{"formula": "YIn2Al2N5", "sg": "Cm", "case": "+2% uniaxial strain along [010], other dimensions held", "xc": "PBE", "me* [mₑ]": 0.22}
{"formula": "Cu7Zn", "sg": "P2/m", "case": "+0.8% biaxial strain in the (001) plane", "xc": "SevenNet-0 (machine-learned potential)", "V/N [A^3/atom]": 12.2}
{"formula": "AlB₃Ga₂N₆", "sg": "P3m1, No. 156", "xc": "PET-OMat-S (machine-learned potential)", "wavenumber of the lowest-lying optical phonon at the Brillouin zone centre (negative if imaginary) [cm⁻¹]": 103.9}
{"formula": "IrO₄Ta", "sg": "Cmmm, No. 65", "xc": "r2SCAN", "formation energy per atom [eV atom⁻¹]": -2.01}
{"formula": "CrMnOS", "sg": "Pm, No. 6", "xc": "PBE", "density ρ [g/cm³]": 4.539, "mean nearest-neighbour distance [Å]": 2.038, "lattice parameter a [Å]": 5.893, "b [Å]": 3.257, "c-axis length [Å]": 5.926, "conventional unit cell angle β [°]": 94.50}
{"formula": "RuCo2Si6", "sg": "P-3m1", "case": "-1% biaxial strain in the (11-20) plane", "xc": "MACE-MPA-0 (machine-learned potential)", "V/N [A^3/atom]": 13.6}
{"formula": "CaO₆PbZr₂", "sg": "P4/mmm, No. 123", "xc": "r2SCAN", "remark": "doubtful", "mh* (harmonic average over directions) [mₑ]": 1.809}
{"formula": "CsRbSn2Br6", "sg": "P4/mmm", "case": "+3% biaxial strain in the (100) plane, other dimensions held", "xc": "HSE06@PBE", "calculated smallest valence-to-conduction band gap at the same k-point [eV]": 1.215}
{"formula": "ordered AlP₀.₅As₀.₅", "sg": "R3m, No. 160", "xc": "MACE-MPA-0 (machine-learned potential)", "K0 [GPa]": 91}
{"formula": "purple plague (AuAl2)", "sg": "Fm-3m", "xc": "PBEsol", "DOS within ~0.2 eV of EF [states/eV per atom]": 0.303, "mean Fermi velocity ⟨vF⟩ [10⁵ m/s]": 10.88, "Hill shear modulus [GPa]": 41.49, "E_Hill [GPa]": 111.1, "elastic modulus C11 [GPa]": 154.0, "elastic modulus C12 [GPa]": 95.98}
{"formula": "HfO₄V", "sg": "I-4m2, No. 119", "xc": "RPBE+U", "DOS within ~0.2 eV of EF [states/eV per atom]": 0.575, "spin polarization near the Fermi level [%]": 100, "max. atomic spin moment ms [μB]": 1.187}
{"formula": "Pb₂S₆SnTi", "sg": "Fm-3m, No. 225", "xc": "r2SCAN", "remark": "doubtful: it includes the strain energy of another functional's geometry", "formation energy per atom [eV atom⁻¹]": -0.55}